When a superlattice of alternating (110) layers of perovskite SrTiO3 and CaHfO3 (1/1 cation-layer stacking, stress-free) is calculated with HSE06 on r2SCAN+rVV10 geometries (remark: not checked against measurements), the energy measured from the phase-separated perovskites 0.5 SrTiO3 + 0.5 CaHfO3 is 89.6 meV per formula unit.